First-principles data

crystal & symmetry & theory & result \\
\hline
Ag₈Cu & C2/m & DFT-r2SCAN & theoretical band gap 0.00 eV \\
PtZn₃ & Pmmn & MACE-MPA-0 (machine-learned potential) & lowest optical phonon at the zone centre (negative if imaginary) 64.56 cm⁻¹ \\